Calculated properties

[AM05] GeSi2 (Cm) (remark: doubtful): average electron effective mass = 0.29 m_e